DFT results

Crystal	Space group	Theory	Remark	CaF2–MgF2 mixing energy (Fm-3m endmembers as reference) [meV per atom]
cubic Mg3CaF8	No. 221	PW91	doubtful: the cell and its end members may not have kept one structure	36.97
CaMgF4	P4/mmm	DFT (PBE)	-	43.95
cubic MgCa3F8	No. 221	DFT (PBE)	doubtful: it includes the strain energy of another functional's geometry	29.07